Simulation summary

LDA predicts that gold replacing cadmium (Au_Cd) in Ag2CdGeS4 (Pna21, orthorhombic) (1 in 4) (remark: doubtful: it includes the strain energy of another functional's geometry) has an energy of substitution of 1.78 eV.